Simulation summary

Compound & System & Functional & Remark & ⟨M–O⟩ bond length of 4-coordinated surface O atoms [Å] & Average Bader charge of 4-fold coordinated surface O [e] \\
\hline
cubic MgO (110) slab model (rock salt, Fm-3m, 10 cation layers, no substrate) & equilibrium in-plane lattice, per-area values based on the as-cut area, adsorbate-free & r2SCAN+rVV10 & not checked against measurements & 2.04 & -1.64 \\